Calculated properties

Task: estimate the r²SCAN result for Y4Ni2InSn4 (space group C2/m).
Answer: heat of formation -0.70 eV per atom

Task: estimate the r2SCAN shifted to the HSE06 gap result for Ca3Ce2PuN6 (space group C2/m).
Answer: calculated absorption edge offset above Eg 0.14 eV, direct-transition absorption onset at α = 10 × 10⁴ cm⁻¹ 2.03 eV, direct optical absorption coefficient α at λ = 589 nm 12 per μm and ideal solar conversion efficiency of a 0.5 micron thick PV cell without phonon-assisted absorption 23.7 %

Task: estimate the r²SCAN result for CaZr2Ir2 (space group I4/mmm).
Answer: bulk elastic modulus 125 GPa

Q: What does r²SCAN give for CdTiSiO5 (space group C2/c)?
A: The hole effective mass at 17° from the normal to the bc plane is 1.5 mₑ, the m*h,b is 3.0 mₑ and the hole effective mass mh* at 17° from [001] is 5.1 mₑ.

Q: What does r2SCAN+U shifted to the HSE06 gap give for Ba3Cr2O8 (space group Cc)?
A: The long-wavelength refractive index is 2.01, the optical permittivity ε_opt is 4.04, the n at 589 nm is 2.17, the Δn (long-wavelength limit) is 0.034, the refractive-index anisotropy at 589 nm is 0.052 and the direct-transition absorption onset at α = 1 × 10⁴ cm⁻¹ is 2.31 eV.

Task: estimate the r²SCAN result for Mg3MnCo2 (space group Fd-3m).
Answer: per-atom electron population of the occupied Mn(3d) states 5.8, centre of gravity of the occupied Mn 3d states with respect to the Fermi energy -2.62 eV, per-atom electron population of the occupied Co(3d) states 8.0 and centre of gravity of the occupied Co 3d states with respect to the Fermi energy -2.12 eV

Task: estimate the GW (G0W0 from r2SCAN) result for ZnPdF5 (space group C2/c).
Answer: calculated min. direct gap 2.40 eV, renormalisation factor Z at the valence-band maximum 0.65 and QP weight at the CBM 0.63

Task: estimate the r²SCAN result for ScV2Ni9 (space group P4/mmm).
Answer: average Bader charge of Sc 1.50 e, average Bader charge of V 1.15 e and average Bader charge of Ni -0.42 e

Task: estimate the r²SCAN result for Zn5Al3 (space group R-3m).
Answer: free-carrier plasma frequency 10.27 eV, RMS Fermi velocity 15.0 ×10⁵ m/s, product of electrical resistivity ρ and carrier mean free path λ 7.18 ×10⁻¹⁶ Ω m², minimum plasma frequency 9.36 eV, Drude plasma energy (maximum over directions) 10.70 eV and ρλ product along the best axis 6.71 ×10⁻¹⁶ Ω m²

Q: What does r2SCAN+rVV10 give for Ca5GeBr12 (space group C2/m)?
A: The in-plane conduction-band effective mass is 1.7 mₑ, the electron DOS mass mde is 2.1 mₑ, the Nc at 300 K is 7.5e+19 per cm³, the gap to the next-higher conduction band is 0.29 eV, the mh* is 5.4 mₑ and the in-plane effective mass of holes is 4.3 mₑ.

Q: What does r²SCAN give for Ta4Fe3Ru (space group P4/mmm)?
A: The mean atomic volume is 14.8 Å3/atom.

Q: What does r²SCAN give for La2Pd3AuAs4 (space group P-4m2)?
A: The unscreened Drude plasma energy is 3.52 eV, the minimum unscreened plasma energy over polarizations is 2.53 eV, the lowest plasmon energy ħω_pl is 13.27 eV, the solar absorptance of an opaque sample is 46 %, the VLT (10 nm film) is 28 % and the width of the energy range where the principal components of Re ε differ in sign is 0.00 eV.

Q: What does r²SCAN give for SrMg4Ir2 (space group P42/mnm)?
A: The strontium electric field gradient (Vzz) is 2.82 ×10²¹ V/m², the EFG asymmetry parameter η at the Sr site is 0.19, the modulus of the strontium nuclear quadrupole coupling e²Qq/h is 20.8 MHz, the highest-frequency Sr NQR line is 3.46 MHz, the magnesium electric field gradient (Vzz) is 1.93 ×10²¹ V/m² and the EFG asymmetry parameter η at the Mg site is 0.36.

Task: estimate the r²SCAN result for orthorhombic Lu2Mo3O12.
Answer: bulk elastic modulus 31 GPa

Task: estimate the r2SCAN+rVV10 result for C7H5F2NO2 (space group P212121).
Answer: effective electron mass in the b direction 4.1 mₑ and effective electron mass in the a direction 4.8 mₑ

Q: What does r²SCAN give for CuAmOS (space group P4/nmm)?
A: The mean atomic volume is 15.8 Å3/atom.

Task: estimate the r2SCAN+rVV10 shifted to the HSE06 gap result for Cs2BeSe2 (space group Cmmm).
Answer: refractive index na at 589 nm 2.18, refractive index nb at 589 nm 1.95 and index of refraction for c-polarized light (589 nm) 1.94

Q: What does r²SCAN give for La5Pb3As (space group P63/mcm)?
A: The maximum ρλ over the transport axes is 397 ×10⁻¹⁶ Ω m².

Q: What does r²SCAN give for Ta2VRu3 (space group Cmmm)?
A: The average volume of tantalum atoms by Bader partitioning is 13.6 Å3, the average volume of vanadium atoms by Bader partitioning is 9.3 Å3 and the average volume of ruthenium atoms by Bader partitioning is 17.8 Å3.

Task: estimate the r²SCAN result for the Mössbauer signal from 99Ru nuclei in MnRuPdGa (space group F-43m).
Answer: Ru isomer shift relative to Ru metal -0.56 mm/s, nuclear quadrupole coupling constant of ruthenium 0.01 mm/s, ruthenium electric field gradient (Vzz) 0.139 ×10²¹ V/m² and EFG asymmetry parameter η at the Ru site 0.00

Task: estimate the r2SCAN+rVV10 result for C16H12CdN6S4 (space group P21/c).
Answer: hole band mass in a direction inclined at 2° to [100] 2.0 mₑ, valence-band hole effective mass at an angle of 2° to the reciprocal axis c* 2.8 mₑ and m*h,b 3.6 mₑ

Q: What does r²SCAN give for Au2RhIn (space group I-4m2)?
A: The mean imaginary dielectric constant ε₂ due to interband transitions at wavelengths of 800 to 2500 nm is 22.

Q: What does r²SCAN give for Hf3Zn2Ga4 (space group C2/m)?
A: The zinc electric field gradient (Vzz) is 3.02 ×10²¹ V/m², the EFG asymmetry parameter η at the Zn site is 0.11, the modulus of the zinc nuclear quadrupole coupling e²Qq/h is 8.92 MHz and the highest-frequency Zn NQR line is 2.67 MHz.

Q: What does r2SCAN+rVV10 give for KCdAsBr6 (space group P312)?
A: The energy above the convex hull is 50 meV atom⁻¹, the energy of cohesion is 2.54 eV per atom and the calculated density is 3.97 g/cm3.

Task: estimate the r²SCAN result for Mg4Pd5Sn (space group P4/mmm).
Answer: mean atomic volume 16.2 Å3/atom

Task: estimate the r²SCAN result for Pd6Sb2Se (space group P-62m).
Answer: free-carrier plasma frequency 4.33 eV, RMS Fermi velocity 4.28 ×10⁵ m/s, product of electrical resistivity ρ and carrier mean free path λ 12.7 ×10⁻¹⁶ Ω m², minimum plasma frequency 4.27 eV, Drude plasma energy (maximum over directions) 4.35 eV and ρλ product along the best axis 11.4 ×10⁻¹⁶ Ω m²

Q: What does r2SCAN+rVV10 give for FeZr6Cl15 (space group Im-3m)?
A: The d ln M/d ln V is 0.67 and the inverse volume compressibility is 37.8 GPa.

Task: estimate the r2SCAN+rVV10 result for CsRbNaBi (space group P63mc).
Answer: cesium electric field gradient (Vzz) -3.08 ×10²¹ V/m², EFG asymmetry parameter η at the Cs site 0.00, modulus of the cesium nuclear quadrupole coupling e²Qq/h 0.256 MHz, highest-frequency Cs NQR line 0.055 MHz, rubidium electric field gradient (Vzz) -0.62 ×10²¹ V/m² and EFG asymmetry parameter η at the Rb site 0.00

Task: estimate the r²SCAN result for TaMnSi (space group P-62m).
Answer: net magnetic moment μ 0.00 μB/atom

Task: estimate the r2SCAN+U result for PbV6O11 (space group Cc).
Answer: Nv at 300 K 6.6e+20 per cm³, separation of the two highest valence bands in the VBM spin channel 0.00 eV and energy separation between the spin-up and spin-down valence-band maxima 0.07 eV

Task: estimate the r²SCAN result for ErAgSi (space group P-62m).
Answer: bulk elastic modulus 100 GPa

Task: estimate the HSE result for Na2ZrGeTe4 (space group P2/m).
Answer: calculated band gap 0.49 eV